Simulation summary

(100) orthorhombic MgNiSn2 surface in Cmmm, 6.9-Å-thick slab by DFT (LDA) (remark: doubtful) => density of states N(E) averaged over approximately EF ± 0.2 eV 0.657 states/eV per atom
Na3BrI2 in Immm, (010) surface, 9.4 Å film by DFT-r2SCAN => E_surf 0.14 J/m²
In5N3As2 in R-3m by PET-OMat-S (machine-learned potential) => V/N 17.1 Å3/atom
cubic IrRh7 in Fm-3m, substitutional Ni on the Ir site, 1 out of 4 by MACE-MPA-0 (machine-learned potential) => substitutional energy 0.10 eV
monoclinic LaZnC in C2/m, substitutional Au on the Zn site, 1 out of 8 by SCAN+rVV10 (remark: doubtful: it includes the strain energy of another functional's geometry) => substitutional energy -1.04 eV
monoclinic Mg2Zn5O7 in Cm, neutral O vacancy (site 4 of 7), 28 atoms per supercell by DFT-HSE06 => average outward displacement of the defect's nearest neighbors -0.114 angstrom, maximum host-atom displacement Δr_max 0.218 angstrom
stannite-type Cu2ZnSnSe4, substitutional Rh on the Cu site, 25% Rh substitution by optB86b-vdW (remark: doubtful) => total magnetization of the cell 0.256 Bohr magnetons, maximum atom-resolved spin moment 0.145 Bohr magnetons
Ru2Ni in Cmcm, (001) surface, 10.5 Å film by DFT-HSE06 => calculated band gap 0.00 eV
tetragonal Sr3CaZr4O12 in P-42m by DFT-HSE06 => calculated band gap 5.30 eV
TaNb14Rh in P4/mmm, neutral Nb vacancy (site 1 of 5), 32-atom cell by DFT-HSE06 => density of states N(E) averaged over approximately EF ± 0.4 eV 0.943 states/eV per atom
Y2ZnIn in Fm-3m, (110) surface, 12.8 Å film by DFT-HSE06 (remark: doubtful: it includes the strain energy of another functional's geometry) => E_surf 1.10 J/m²
Ta3Si2 in P4/mbm, neutral H interstitial, 30-atom cell by DFT-PBEsol => density of states N(E) averaged over approximately EF ± 0.4 eV 0.523 states/eV per atom
MnCrPt6 in P4/mmm by LDA (VWN) => net magnetization 0.83 Bohr magnetons per atom
Cs2Na2LiBr5 in C2/m by DFT-r2SCAN (remark: doubtful) => hole effective mass (harmonic mean over directions) 3.240 m_e
(100) orthorhombic Ni3Al surface in Pmmn, 8.1-Å-thick slab by DFT-r2SCAN => avg. NN distance rNN 2.441 angstrom, height difference between the highest and lowest nuclei in the film 6.109 angstrom, closest atom–atom distance 2.423 angstrom
Y6Ni2Li3CuAl6 in P-6 by DFT-r2SCAN (remark: doubtful: it includes the strain energy of another functional's geometry) => formation energy from the elements -0.38 eV atom⁻¹
γ-Nb4N3 in I4/mmm, substitutional Mg on the Nb site (5-fold site), 5% Mg substitution by r2SCAN-L => density of states N(E) averaged over approximately EF ± 0.4 eV 0.413 states/eV per atom
(110) orthorhombic ScIrGa2 surface in Cmcm, 11.5-Å-thick slab by rMS-RPBEl => work function φ 3.36 eV
InAsS3 in Immm by DFT (LDA) (remark: doubtful: it includes the strain energy of another functional's geometry) => formation energy from the elements -0.04 eV atom⁻¹
orthorhombic Cs2PdSe2 in Pbam by HISS => V/N 32.5 Å3/atom
RuB2, (110) film, about 7 Å thick, with C for the outermost B by vdW-DF-C09 => density of states N(E) averaged over approximately EF ± 0.2 eV 0.359 states/eV per atom
tetragonal Zr2SiGeO8 in I-4m2 by rigid-ion Morse (force field) => Hill shear modulus 97.82 GPa, Young's modulus (Voigt–Reuss–Hill average) 258.9 GPa, mixing energy relative to ZrSiO4 and ZrGeO4 in the I41/amd structure 5.702 meV per atom, Poisson's ratio νH in the Hill approximation 0.323, polycrystalline longitudinal elastic wave velocity vl 8.651 km s⁻¹, isotropic aggregate VS 4.421 km s⁻¹
KNaMg2Bi2 in P4mm, neutral Mg vacancy, 24-atom cell by r2SCANh (remark: doubtful) => total magnetization of the cell 0.500 Bohr magnetons, maximum atom-resolved spin moment 0.105 Bohr magnetons
orthorhombic Cs4Mg2SnSi in Amm2 by vdW-DF => formation energy from the elements -0.26 eV atom⁻¹
W2MoS4Te2 in Cm by rev-vdW-DF2 => V/N 20.4 Å3/atom
HfTi2SiC4 in P3m1, In substituting for Ti (site 1 of 2), 1 in 8 by DFT-r2SCAN => substitutional energy 3.95 eV
tetragonal Ca8As5Se in I-4 by DFT-HSE06 => density of states N(E) averaged over approximately EF ± 0.4 eV 0.422 states/eV per atom
(11-20) rhombohedral YCo2Zn surface in R3m, 4.0-Å-thick slab by PBEsol+SOC => work function φ 4.27 eV
Fe2NiSn3 in Cmmm by PET-OMat-S (machine-learned potential) => V/N 17.7 Å3/atom
tetragonal Mg2Sc2RhAg3 in I4/mmm by OFR2 => density of states N(E) averaged over approximately EF ± 0.4 eV 0.588 states/eV per atom
InCrS3, sheet by HISS => calculated largest energy gap near the Fermi level 2.588 eV, calculated HOMO-LUMO energy gap ΔEHL 2.588 eV, maximum atom-resolved spin moment 3.054 Bohr magnetons
RbK2Bi in P-6m2 by r2SCAN+D3(BJ) => calculated largest energy gap near the Fermi level 0.353 eV, calculated HOMO-LUMO energy gap ΔEHL 0.353 eV